First-principles data

When Ca6Au3Zn (space group P2_1/m, no. 11) is calculated with DFT-r2SCAN, the volume is 29 Å³ per atom.
We ran DFT-r2SCAN on Y2Mg3Co2 (space group Cmmm) and found that its elastic constant (C44) is 32.3 GPa, its elastic constant (C55) is 39.8 GPa and its elastic constant (C66) is 28.3 GPa.
We ran DFT-r2SCAN on SrMgPd (space group P4/nmm, no. 129) and found that its formation energy is -0.5 eV per atom.
We ran DFT-r2SCAN on CaCu5-type YFe5 (space group P6/mmm) and found that its net magnetic moment is 2.0 μB per atom.
We ran r²SCAN+U+rVV10 on FeH2C8O8F12 (space group P-1, no. 2) and found that its formation energy is -1.5 eV per atom.
We ran r²SCAN+rVV10 on Y4PtAuSe2 (space group P2/m, no. 10) and found that its nearest neighbours (Y–Pt) is 2.84 Å, its nearest neighbours (Y–Au) is 2.88 Å and its nearest neighbours (Y–Se) is 2.92 Å.
When Ca4AsNTe (space group Cmcm, no. 63) is calculated with r²SCAN+rVV10, the electron density of states mass is 0.40 m_e, the effective density of conduction states at 300 K is 6.5e+18 per cm³, the distance to the next conduction band is 0.74 eV, the hole mass is 0.49 m_e, the hole density of states mass is 0.75 m_e and the effective density of valence states at 300 K is 1.6e+19 per cm³.
We ran DFT-r2SCAN on Sr3Pt4In2 (space group C2/m) and found that its bulk modulus is 73 GPa.
When Sr2SiS4 (P21/m) is measured, the density is 3.18 g/cm³ (monoclinic, direct density measurement). When Sr2SiS4 (space group P2_1/m, no. 11) is calculated with DFT-r2SCAN, the shear modulus is 18.4 GPa, the Young's modulus is 47.6 GPa, the Poisson ratio is 0.29, the density is 3.19 g/cm³, the hydrostatic bulk modulus is 37.6 GPa and the universal anisotropy index is 1.3.
We ran DFT-r2SCAN on Pt3Si (space group P2_1/m, no. 11) and found that its width of hyperbolic range is 0.00 eV and its mean interband ε2 from 800 to 2500 nm is 39.
We ran r²SCAN+rVV10 on Na2BaBiH (space group P4/mmm) and found that its energy above hull is 67 meV/atom, its cohesive energy is 2.51 eV/atom, its density is 4.79 g/cm³ and its formation energy with spin-orbit coupling is -0.627 eV/atom.
When Sr4Sb3 (space group I-43d) is calculated with r²SCAN+rVV10, the bulk modulus is 36 GPa.